- gas-phase reaction Al(dmap)I2 → Al(CH3N(CH2)CH3)I2 + CH3CHO, dmap: 1-dimethylamino-2-propoxide: RPBE//PBE0-D3(BJ) (remark: the same calculation in ωB97M-V missed its lab check on main-group barriers) one-step enthalpy of activation, 298 K 219.5 kJ mol⁻¹